DFT results

Task: estimate the r2SCAN meta-GGA result for Fe2Co3Al (space group P2/m).
Answer: a-axis lattice constant 4.002 Å, length of lattice vector b 2.845 Å, lattice parameter c 6.333 Å, volumetric mass density 7.655 g/cm3, mean nearest-neighbour (NN) spacing 2.437 Å and avg. distance from Al to its 8 NNs 2.478 Å

Task: estimate the rev-vdW-DF2 result for a neutral Ta vacancy in YTaCo4B4 (space group P4/mmm) (40-atom cell).
Answer: DOS within ~0.4 eV of EF 0.510 states/eV per atom

Task: estimate the DFT (PBEsol) result for V3N5 (space group Cmcm).
Answer: atomic volume 10.3 Å3/atom

Task: estimate the PET-OMat-S (machine-learned potential) result for Ta5Ru (space group P4/mmm).
Answer: atomic volume 17.4 Å3/atom

Task: estimate the DFT (PBEsol) result for the (010) surface plane of Hf2Mo3Si4 (space group P21/c) (13.4 Å film).
Answer: E_surf 2.51 J m-2

Task: estimate the PBEsol+D3 result for the (001) surface plane of CsAlSe2 (space group C2/c) (11.1 Å film) (remark: doubtful: it includes the strain energy of another functional's geometry).
Answer: E_surf 0.58 J m-2

Q: What does r2SCAN+rVV10 give for the (101) surface plane of La5Cu4Zn (space group P4/mmm) (3.5 Å film)?
A: The workfunction is 2.83 eV.

Task: estimate the BEEF-vdW result for U3Ga5 (space group Cmmm).
Answer: compression modulus 101 GPa

Q: What does MACE-MPA-0 (machine-learned potential) give for a neutral palladium-site vacancy (V_Pd) (site 3 of 4) in Pd3Bi (space group Pmma) (32-atom cell, Bi-rich)?
A: The defect formation energy is 0.24 eV.

Task: estimate the DFT (PBEsol) result for a neutral Tl vacancy in Na2TlInS4 (space group P2/m) (32-atom cell, from the pure elements).
Answer: defect formation energy 4.29 eV

Q: What does HSE06 hybrid DFT give for the (10-10) surface plane of beta-niobium subcarbide (20.2 Å film)?
A: The calculated VBM–CBM gap is 0.00 eV.
As measured, bulk NbC0.5 (alloy, orthorhombic) has a band gap of 0 eV (a metal, no gap).

Task: estimate the HSE06 hybrid DFT result for Cd substituting for Na in NaLaTl2I6 (space group R3) (1 in 4) (remark: doubtful: a missing or small moment may come from starting with too little spin, or none).
Answer: calculated largest gap near EF 2.277 eV and calculated highest occupied to lowest unoccupied eigenvalue gap 0.000 eV

Task: estimate the DFT (PBEsol) result for Ba6ZrO8 (space group Fm-3m).
Answer: longitudinal sound velocity vl (polycrystalline) 4.912 km/s, shear sound speed (polycrystalline) 2.712 km/s and Debye temperature from elastic constants 330.1 K

Task: estimate the r2SCAN+rVV10 result for a neutral iron-site vacancy (V_Fe) in Ru2FeAl (space group P4/mmm) (32-atom cell).
Answer: DOS within ~0.4 eV of EF 0.678 states/eV per atom, spin polarization around the Fermi energy 13.80 %, total spin magnetic moment of the cell 21.01 μ_B and maximum local spin moment 3.049 μ_B

Task: estimate the r2SCAN+D3(BJ)-ATM result for the (110) surface plane of Sc4AuGa3 (space group P4/mmm) (7.1 Å film).
Answer: workfunction 3.99 eV

Task: estimate the DFT (PBEsol) result for Mg3CdTi4N8 (space group P1).
Answer: electron effective mass m* 1.10 m_e

Task: estimate the HSE12s result for the (100) surface plane of LaRu2Ge2 (space group I4/mmm) (4.3 Å film) (remark: doubtful: it includes the strain energy of another functional's geometry).
Answer: E_surf 1.94 J m-2

Q: What does DFT (PBEsol) give for the (100) surface plane of LiSrBi (space group Pnma) (16.2 Å film)?
A: The valence band maximum below the vacuum level is 3.54 eV.

Q: What does r2SCAN meta-GGA give for barium-site potassium (K_Ba) in BaMn2Ge2 (space group I4/mmm) (1 in 5) (remark: doubtful: it relaxed to a cell whose proportions differ from the given one's by over 8%)?
A: The DOS within ~0.4 eV of EF is 0.331 states/eV per atom, the spin polarization around the Fermi energy is 34.54 %, the total spin magnetic moment of the cell is 38.99 μ_B and the maximum local spin moment is 4.042 μ_B.

Q: What does r2SCAN+SOC give for Hf12Zn11CoN4 (space group R3m) (remark: doubtful: the average over energy may be far from the value at the Fermi level itself, and can even change the other way)?
A: The DOS within ~0.4 eV of EF is 0.535 states/eV per atom.

Q: What does DFT (PBEsol) give for the (11-20) surface of Pb3SSe2 (space group P-3m1) (8.5 Å film)?
A: The E_surf is 0.36 J m-2.

Task: estimate the HSE06 hybrid DFT result for a neutral tellurium-site vacancy (V_Te) (site 4 of 7) in CdZn6Te7 (space group R3m) (42-atom cell, from the pure elements).
Answer: defect formation energy 3.31 eV

Q: What does vdW-DF give for the (11-20) surface plane of nickel trifluoride (space group R-3) (4.8 Å film)?
A: The valence band maximum below the vacuum level is 8.40 eV.

Task: estimate the PET-OMat-S (machine-learned potential) result for MgNi4P2 (space group R-3m).
Answer: Voigt–Reuss–Hill shear modulus 34.84 GPa, Hill-averaged Young's modulus 94.90 GPa, elastic tensor component C11 238.6 GPa, elastic tensor component C12 123.8 GPa, elastic tensor component C13 81.49 GPa and elastic tensor component C33 105.2 GPa